DFT results

* a shorted capacitor of polar (Pca21) Hf0.5Zr0.5O2 (111) between Pt(111) electrodes, 6 cation planes thick, ordered alloy, fcc Pt strained to fit the film, abrupt single-domain model, polarization counted from cubic fluorite, polarized from bottom to top, with one O vacancy just above cation plane 1 from the bottom (by its place in the cubic fluorite), on a site that is threefold in the bulk, one per 45 Å², neutral cell: r2SCAN+rVV10 (remark: not checked against measurements; an electrode reconstructed; the vacancy moved to another sort of site, and these values are for that one) distance from the removed atom's site to the nearest zirconium after ionic relaxation 1.96 Å, distance from the removed atom's site to the nearest platinum after ionic relaxation 1.55 Å, distance from the removed atom's site to the nearest oxygen after ionic relaxation 2.17 Å, distance from the removed atom's site to the nearest hafnium after ionic relaxation 2.26 Å